DFT results

Crystal & Space group & System & Method & Remark & Result \\
\hline
CoTeBr & P2$_1$/m, monoclinic & in the CoTeI lattice & r2SCAN+rVV10 & - & theoretical bandgap 0.81 eV \\
InCuAl$_2$O$_4$ & P$\bar{6}$m2, hexagonal & -2.25% strain along [11$\bar{2}$0], no Poisson relaxation & PBEsol & - & strain energy per atom 5.847 meV per atom; uniaxial normal stress (compression negative) -7.494 GPa \\
MgLa$_2$CoC & P4/mmm, tetragonal & - & MACE-MPA-0 (machine-learned potential) & - & Voigt–Reuss–Hill shear modulus 28.77 GPa; Hill-averaged Young's modulus 75.58 GPa; single-crystal elastic constant C11 118.6 GPa; single-crystal elastic constant C12 24.34 GPa; single-crystal elastic constant C13 36.00 GPa; single-crystal elastic constant C33 198.3 GPa \\
Ag$_2$SiO$_3$ & P2$_1$2$_1$2$_1$, orthorhombic & -0.8% axial strain in the [010] direction & MACE-MPA-0+D3(BJ) (machine-learned potential) & - & strain energy per atom 0.094 meV per atom; uniaxial normal stress (compression negative) -0.268 GPa \\
LaNi$_4$Ge & Cmmm, orthorhombic & - & r²SCAN & doubtful: it includes the strain energy of another functional's geometry & E$_f$ -0.44 eV per atom \\
HgSiSe & P3m1 & at 2 GPa & r²SCAN & - & density of states within about 0.2 eV of the Fermi energy 0.272 states/eV per atom; mean Fermi speed 7.778 10⁵ m/s \\
palmierite-type Ba$_3$Nb$_2$O$_8$ & - & - & MS2 & - & E$_f$ -2.96 eV per atom \\
WMnFeGa & P4$_2$22, tetragonal & P = 5 GPa & LAK & - & density of states within about 0.4 eV of the Fermi energy 0.298 states/eV per atom \\